We ran GGA-PBEsol on the band of the symmetric C-H stretch of CH3 bonded to N (4 modes per cell) at the reacting site after the step O-H* + HfCp(NMe2)3 → O-Hf(C5H5)(NMe2)2* + HNMe2 on α-cristobalite SiO2(101) with a single-silanol density of 4.9 nm⁻² (cell area 1.6 nm²) (remark: not checked against measurements; the product may have lower forms; rough, from few k-points) and found that its IR intensity per cell summed over both in-plane directions is 210 km/mol.